formula, system, functional, remark, isotropic hyperfine coupling constant of ¹⁷⁷Hf [MHz], ¹⁷⁷Hf anisotropic hyperfine parameter b (A∥ = a + 2b) [MHz]
monoclinic HfO₂, "Mg–H defect pair (Mg_Hf–Hᵢ), charge 0, spin 1/2, about C1 symmetry, nucleus: Hf with 7 O at 2.06 to 2.17 Å, 2.06 Å from the atom with the most spin", DD-PBE0 on HSE06 geometries, this charge is never the stable one; the isotropic part lacks core polarization, -22.7, 0.71